r2SCAN+rVV10 predicts that triclinic C<sub>16</sub>H<sub>15</sub>NO<sub>2</sub> [No. 1] has an average Bader volume per C atom of 10.3 Å³, an average Bader volume per H atom of 6.3 Å³, an average Bader volume per O atom of 18.8 Å³ and an average Bader volume per N atom of 13.6 Å³.
r2SCAN+rVV10 predicts that LiICl6 [C2/m] has an average Bader volume per Li atom of 3.7 Å³, an average Bader volume per I atom of 16.9 Å³ and an average Bader volume per Cl atom of 30.3 Å³.
r2SCAN meta-GGA gives trigonal cobalt aluminum silicide Co<sub>2</sub>Al<sub>2</sub>Si [No. 164] a mean atomic volume of 12.7 A^3/atom.
r2SCAN+rVV10 gives triclinic C<sub>16</sub>H<sub>15</sub>NO<sub>2</sub>S [No. 2] an effective mass of electrons of 20.00 mₑ.
r2SCAN meta-GGA gives orthorhombic W-Ru-Pd compound WRuPd [No. 63] an absorptive part of the interband relative permittivity at 0.5 eV of 63, an absorptive part of the interband relative permittivity at 0.75 eV of 50, an absorptive part of the interband relative permittivity at 1 eV of 58, an absorptive part of the interband relative permittivity at 1.25 eV of 48, an absorptive part of the interband relative permittivity at 1.5 eV of 45 and an absorptive part of the interband relative permittivity at 2 eV of 37.
r2SCAN meta-GGA predicts that Co12TmB6 [R-3m, #166] has an average Bader volume per Tm atom of 14.6 Å³, an average Bader volume per Co atom of 10.3 Å³ and an average Bader volume per B atom of 7.7 Å³.
r2SCAN meta-GGA predicts that tetragonal Mg-Pd-Al compound Mg<sub>5</sub>PdAl [No. 123] has a ħω_p (intraband, unscreened) of 6.13 eV, a smallest principal Drude plasma energy ħω_p of 5.72 eV, a lowest plasmon energy ħω_pl of 11.77 eV, a plasmonic quality factor −ε<sub>1</sub>/ε<sub>2</sub> at 633 nm of 0.88, a solar absorptance at zero transmittance of 24 % and a light transmittance τ<sub>v</sub> of a 10 nm layer of 17 %.
r2SCAN+U predicts that monoclinic titanium(III) metaphosphate [No. 9] has a bulk modulus of 51 GPa.
r2SCAN meta-GGA gives tetragonal Ba-Sr-Ca-Ni compound BaSr<sub>2</sub>CaNi [No. 123] a shear modulus of 10.6 GPa, a modulus of elasticity in tension of 26.8 GPa, a Poisson coefficient of 0.26, a mass density of 3.21 g/cm3, a bulk modulus B of 18.7 GPa and an elastic anisotropy index Aᵁ of 0.17.
r2SCAN meta-GGA predicts that orthorhombic EuSbBS<sub>4</sub> [No. 62] has a local magnetic moment on Eu of 6.85 Bohr magnetons.
r2SCAN meta-GGA gives hexagonal lanthanum manganese carbide La<sub>12</sub>Mn<sub>5</sub>C<sub>15</sub> [No. 189] an elastic modulus c<sub>11</sub> of 196 GPa, an elastic modulus c<sub>12</sub> of 61.2 GPa, an elastic modulus c<sub>13</sub> of 42.6 GPa, an elastic modulus c<sub>33</sub> of 188 GPa and an elastic modulus c<sub>44</sub> of 30.9 GPa.
r2SCAN+U predicts that ScCrNbO6 [P-31c] has a J<sub>s</sub> of 0.23 T.
r2SCAN meta-GGA predicts that rhombohedral K<sub>2</sub>Sn(NH<sub>2</sub>)<sub>6</sub> [No. 148] has a minimum N–H interatomic distance of 1.02 Å, a minimum Sn–N interatomic distance of 2.19 Å and a minimum K–N interatomic distance of 2.85 Å.
r2SCAN meta-GGA gives tetragonal hafnium titanium nickel antimonide Hf<sub>2</sub>TiNi<sub>4</sub>Sb<sub>4</sub> [No. 121] an abs(C<sub>Q</sub>) for Ti of 2.59 MHz, a highest zero-field quadrupole resonance frequency of the Ti nuclei of 0.556 MHz, a nickel electric field gradient (V<sub>zz</sub>) of 2.70 ×10²¹ V/m², a Ni-site field-gradient asymmetry parameter of 0.94, an abs(C<sub>Q</sub>) for Ni of 10.6 MHz and a highest zero-field quadrupole resonance frequency of the Ni nuclei of 6.01 MHz.
r2SCAN meta-GGA predicts that hexagonal Ag-Zn compound AgZn<sub>3</sub> [No. 194] has a dip position in the reflection spectrum of 720 nm and a reflectance R(λ<sub>dip</sub>) of 49 %.
r2SCAN+rVV10 gives tetragonal cesium samarium selenide CsSmSe<sub>4</sub> [No. 125] an E<sub>f</sub> of -1.40 eV per atom.